crystal	space group	system	method	remark	Fermi contact hyperfine constant of ⁷⁵As [MHz]	b(⁷⁵As) (anisotropic hf term, A∥ = a + 2b) [MHz]
zincblende GaAs	F-43m, No. 216	nearest-neighbor V(Ga)–As(Ga) pair, charge 0, spin 1/2, about C1 symmetry, nucleus: As with 3 Ga at 2.41 to 2.45 Å, 3.67 Å from the atom with the most spin	DD-PBE0 on HSE06 geometries	probably depends on the cell's size; the isotropic part lacks core polarization	102	18.5